{"formula": "monoclinic HfO2", "case": "defect pair of a W-for-Hf substitution and a H interstitial, N↑ − N↓ equivalent to 2 μB at q = -1 and 1 μB at q = -2, higher-lying local minimum at q = -1", "xc": "DD-r2SCAN", "(1−/2−) defect level above the top of the valence band [eV]": 5.53, "(1−/2−) defect level below the bottom of the conduction band [eV]": 1.05}
{"formula": "ferroelectric LiNbO3", "sg": "R3c", "case": "Au-for-Nb substitution", "xc": "G₀W₀@r2SCAN + r2SCAN relaxation energies", "remark": "spin-orbit coupling matters here, and is left out; less sure for a partly filled d or f shell; the host's gap is unsure; not converged with the cell's size; not checked against measurements", "(0/2−) defect level above the top of the valence band [eV]": 2.61}
{"formula": "ζ-Nb2O5", "case": "Au-for-Nb substitution", "xc": "DD-RSH-CAM", "remark": "spin-orbit coupling matters here, and is left out; less sure for a partly filled d or f shell", "(3−/4−) defect level above the top of the valence band [eV]": 3.75, "(3−/4−) defect level below the bottom of the conduction band [eV]": 1.07}
{"formula": "2H-MoTe2", "sg": "P63/mmc", "case": "Ta interstitial", "xc": "r2SCAN+rVV10 with HSE06 band edges", "remark": "a lower state may be missing; not converged with the cell's size; spin-orbit coupling matters here, and is left out; less sure for a partly filled d or f shell", "(1+/0) defect level above the top of the valence band [eV]": 0.42, "(1+/0) defect level below the bottom of the conduction band [eV]": 0.77, "(0/1−) defect level above the top of the valence band [eV]": 0.81, "(0/1−) defect level below the bottom of the conduction band [eV]": 0.38}
{"formula": "diamond-cubic Ge", "case": "defect pair of substitutional N and substitutional Sn, most favourable atomic arrangement for each defect charge", "xc": "DD-r2SCAN", "(1+/0) defect level above the top of the valence band [eV]": 0.17, "linear pressure coefficient of ε(+1/0) − E_VBM [meV/GPa]": 12, "d(EC − ET)/dp, +1/0 level [meV/GPa]": 36}
{"formula": "w-AlN", "case": "defect pair of a C-for-N substitution and a Zn-for-Al substitution, most favourable atomic arrangement for each defect charge", "xc": "HSE06", "remark": "the pair may not be bound; not checked against measurements", "(1−/2−) defect level above the top of the valence band [eV]": 2.94, "linear pressure coefficient of ε(-1/-2) − E_VBM [meV/GPa]": 8, "d(EC − ET)/dp, -1/-2 level [meV/GPa]": 36}
{"formula": "monoclinic As2Se3", "sg": "P21/c", "case": "Au-for-As substitution, 4e site, 3-fold Se coordination, ⟨d⟩ = 2.43 Å", "xc": "r2SCAN+rVV10 with HSE06 band edges", "remark": "spin-orbit coupling matters here, and is left out; less sure for a partly filled d or f shell; a charge may not be stable; a lower state may be missing", "(2+/1+) defect level above the top of the valence band [eV]": 0.24, "(2+/1+) defect level below the bottom of the conduction band [eV]": 1.75}
{"formula": "orthorhombic Sb2Se3", "sg": "Pnma", "case": "F-for-Se substitution, at the 4c position, 3 × Sb at ⟨d⟩ = 2.87 Å", "xc": "r2SCAN+rVV10 with HSE06 band edges", "remark": "this method missed its lab check", "(1+/1−) defect level above the top of the valence band [eV]": 1.05, "(1+/1−) defect level below the bottom of the conduction band [eV]": 0.36}
{"formula": "wurtzite GaN", "sg": "P63mc", "case": "defect pair of a Li-for-Ga substitution and a F interstitial, μ_tot(q = -2) = 1 μB, μ_tot(q = -3) = 0 μB", "xc": "HISS", "remark": "the pair isn't bound at some charges; this method missed its lab check", "(2−/3−) defect level above the top of the valence band [eV]": 2.80, "(2−/3−) defect level below the bottom of the conduction band [eV]": 1.26}
{"formula": "rutile (TiO2)", "case": "Ru-for-Ti substitution, N↑ − N↓ equivalent to 3 μB at q = +1 and 2 μB at q = 0, higher-lying local minimum at q = +1", "xc": "HISS", "remark": "depends on the cell's size; this method missed its lab check", "(1+/0) defect level above the top of the valence band [eV]": 1.82, "(1+/0) defect level below the bottom of the conduction band [eV]": 2.33}
{"formula": "B1 PbSe", "case": "Mo interstitial", "xc": "DD-RSH-CAM", "remark": "a lower state may be missing; spin-orbit coupling matters here, and is left out; less sure for a partly filled d or f shell; a charge may not be stable; this method missed its lab check", "(4+/3+) defect level above the top of the valence band [eV]": 0.05, "(4+/3+) defect level below the bottom of the conduction band [eV]": 0.49}
{"formula": "InGaZnO4", "sg": "P2/m", "case": "defect pair of a N-for-O substitution and a Si-for-Ga substitution, cations ordered, O site, first shell of 2 Ga + 2 Zn with mean distance 2.03 Å, m_tot = 0 μB at q = +2 and 1 μB at q = +1, metastable (not lowest-energy) state at q = +2", "xc": "HSE06", "(2+/1+) defect level above the top of the valence band [eV]": 0.07, "(2+/1+) defect level below the bottom of the conduction band [eV]": 2.95}
{"formula": "4H-SiC", "sg": "P63mc", "case": "defect pair of a P-for-C substitution and a C vacancy defect, C(h) and C(k) sites, total magnetization 0 μ_B (q = +1) and 1 μ_B (q = 0)", "xc": "HSE06", "remark": "one charge is never the lowest (negative U)", "(1+/0) defect level above the top of the valence band [eV]": 2.29, "(1+/0) defect level below the bottom of the conduction band [eV]": 0.85}
{"formula": "cubic La2O3", "sg": "Ia-3", "case": "N on O's site", "xc": "DD-RSH-CAM", "remark": "r2SCAN misplaces the host's 4f levels; the host's gap may be too wide; this method missed its lab check", "(2+/0) defect level above the top of the valence band [eV]": 2.83, "(2+/0) defect level below the bottom of the conduction band [eV]": 3.39, "(0/1−) defect level above the top of the valence band [eV]": 3.31, "(0/1−) defect level below the bottom of the conduction band [eV]": 2.90}
{"formula": "zircon-type HfSiO4", "case": "K-for-Si substitution", "xc": "r2SCAN with HSE06 band edges", "remark": "the host's gap may be too narrow; the carriers probably lie mostly on the host's atoms", "(3+/2+) defect level above the top of the valence band [eV]": 0.66, "(3+/2+) defect level below the bottom of the conduction band [eV]": 6.58, "(2+/1+) defect level above the top of the valence band [eV]": 1.32, "(2+/1+) defect level below the bottom of the conduction band [eV]": 5.92}
{"formula": "ordered In0.25Al0.75As", "sg": "P-43m", "case": "Hf-for-In substitution, ordered alloy", "xc": "HSE06", "remark": "spin-orbit coupling matters here, and is left out; less sure for a partly filled d or f shell; this method missed its lab check", "(1+/0) defect level above the top of the valence band [eV]": 1.68, "(1+/0) defect level below the bottom of the conduction band [eV]": 0.47}
{"formula": "wurtzite BeO", "sg": "P63mc", "case": "Li on Be's site, net spin 2 μB at charge +1 and 1 μB at charge 0", "xc": "HSE06", "(1+/0) defect level above the top of the valence band [eV]": 0.10, "(1+/0) defect level below the bottom of the conduction band [eV]": 9.46}
{"formula": "ordered Ga0.5Al0.5Sb", "sg": "P-4m2", "case": "Na-for-Al substitution, ordered alloy", "xc": "r2SCAN+rVV10 with HSE06 band edges", "remark": "spin-orbit coupling matters here, and is left out", "(1−/2−) defect level above the top of the valence band [eV]": 0.42, "(1−/2−) defect level below the bottom of the conduction band [eV]": 0.67}
{"formula": "ordered Hf0.5Zr0.5O2", "sg": "Pc", "case": "defect pair of a Ta-for-Hf substitution and a H interstitial, N↑ − N↓ equivalent to 1 μB at q = -1 and 0 μB at q = -2, higher-lying local minimum at q = -1", "xc": "HISS", "remark": "this method missed its lab check", "(1−/2−) defect level above the top of the valence band [eV]": 5.51, "(1−/2−) defect level below the bottom of the conduction band [eV]": 0.98}
{"formula": "excess W atom dissolved in porous OSG (SiCOH) at two methyl groups per three Si", "case": "mean over the most stable site of each cell", "xc": "r2SCAN", "remark": "not checked against measurements; the glass is a bond-switching model", "(2+/1+) defect level above the top of the valence band [eV]": 1.29, "(1+/0) defect level above the top of the valence band [eV]": 2.59}
{"formula": "ordered GeSe0.75S0.25", "sg": "P-1", "case": "Zn-for-Ge substitution, at the 2i position of the ordered alloy, a site surrounded by 1 S and 2 Se atoms at 2.53 Å on average", "xc": "HSE06", "remark": "a charge may not be stable", "(0/2−) defect level above the top of the valence band [eV]": 1.29, "(0/2−) defect level below the bottom of the conduction band [eV]": 0.17}
{"formula": "MgAl2O4 spinel", "sg": "Fd-3m", "case": "Re on Al's site", "xc": "HSE06", "remark": "spin-orbit coupling matters here, and is left out; less sure for a partly filled d or f shell; the host's gap may be too narrow", "(0/1−) defect level above the top of the valence band [eV]": 5.81, "(0/1−) defect level below the bottom of the conduction band [eV]": 1.37}
{"formula": "alpha-quartz GeO2", "sg": "P3121", "case": "Mg on Ge's site, net spin 1 μB at charge -1 and 0 μB at charge -2", "xc": "r2SCAN", "remark": "this method missed its lab check", "(1−/2−) defect level above the top of the valence band [eV]": 2.13, "(1−/2−) defect level below the bottom of the conduction band [eV]": 2.09}
{"formula": "zinc-blende AlAs", "sg": "F-43m", "case": "Si on Al's site next to a vacancy of As, in its lowest form at each charge", "xc": "DD-r2SCAN", "remark": "not checked against measurements", "(0/1−) defect level above the top of the valence band [eV]": 1.66, "linear pressure coefficient of ε(0/-1) − E_VBM [meV/GPa]": -26, "d(EC − ET)/dp, 0/-1 level [meV/GPa]": 8}
{"formula": "P on N's site in free-standing monolayer ZrNCl (β)", "xc": "r2SCAN+rVV10", "remark": "one charge is never the lowest in HSE06 (negative U); such values missed their lab check", "(2+/1+) defect level above the top of the valence band [eV]": 1.31, "(2+/1+) defect level below the bottom of the conduction band [eV]": 0.88, "charge-state transition energy E(+2/+1) on the absolute vacuum scale [eV]": -5.63, "(1+/0) defect level above the top of the valence band [eV]": 0.42, "(1+/0) defect level below the bottom of the conduction band [eV]": 1.77, "charge-state transition energy E(+1/0) on the absolute vacuum scale [eV]": -6.53}
{"formula": "Aurivillius-phase SrBi2Ta2O9", "sg": "Cmc21", "case": "B on Ta's site", "xc": "DD-RSH-CAM", "remark": "a charge may not be stable", "(3+/2+) defect level above the top of the valence band [eV]": 1.48, "(3+/2+) defect level below the bottom of the conduction band [eV]": 2.96, "(2+/1+) defect level above the top of the valence band [eV]": 1.60, "(2+/1+) defect level below the bottom of the conduction band [eV]": 2.83}
{"formula": "extra Co atom in amorphous SiO2 with one OH group per six Si", "case": "mean over the most stable site of each cell", "xc": "r2SCAN+rVV10 on r2SCAN geometries", "remark": "not checked against measurements; the glass is a bond-switching model", "(2+/1+) defect level above the top of the valence band [eV]": 2.29, "(1+/0) defect level above the top of the valence band [eV]": 3.08, "(0/1−) defect level above the top of the valence band [eV]": 4.76}
{"formula": "orthorhombic MoO3", "case": "W interstitial", "xc": "HSE06", "remark": "a lower state may be missing; spin-orbit coupling matters here, and is left out; less sure for a partly filled d or f shell; the host's gap is unsure; this method missed its lab check", "(5+/3+) defect level above the top of the valence band [eV]": 1.83, "(5+/3+) defect level below the bottom of the conduction band [eV]": 1.69}
{"formula": "Co on Zr's site in free-standing monolayer 1T-ZrS2", "xc": "rev-vdW-DF2", "remark": "such values missed their lab check", "(0/1−) defect level above the top of the valence band [eV]": 0.25, "(0/1−) defect level below the bottom of the conduction band [eV]": 0.89, "charge-state transition energy E(0/-1) on the absolute vacuum scale [eV]": -6.35, "(1−/2−) defect level above the top of the valence band [eV]": 1.96, "(1−/2−) defect level below the bottom of the conduction band [eV]": -0.82, "charge-state transition energy E(-1/-2) on the absolute vacuum scale [eV]": -4.64}
{"formula": "diamond cubic Si", "case": "defect pair of substitutional Au and substitutional Se, most favourable atomic arrangement for each defect charge", "xc": "r2SCAN", "remark": "the spin is unsure", "(1+/0) defect level above the top of the valence band [eV]": 0.34, "linear pressure coefficient of ε(+1/0) − E_VBM [meV/GPa]": -4, "d(EC − ET)/dp, +1/0 level [meV/GPa]": -14}
{"formula": "rhombohedral YOF", "sg": "R-3m", "case": "Se-for-O substitution", "xc": "HSE06", "remark": "a charge may not be stable; the carriers may be the host's own; the host's gap may be too narrow", "(3−/4−) defect level above the top of the valence band [eV]": 6.57, "(3−/4−) defect level below the bottom of the conduction band [eV]": 0.07}
{"formula": "Ta adsorbed on free-standing single-layer 2H-MoS2", "xc": "HSE06", "remark": "the adatom has sunk in, nearly as a split interstitial; the same atoms are lower as another defect; such values missed their lab check", "(0/1−) defect level above the top of the valence band [eV]": 2.07, "(0/1−) defect level below the bottom of the conduction band [eV]": 0.15, "charge-state transition energy E(0/-1) on the absolute vacuum scale [eV]": -4.31}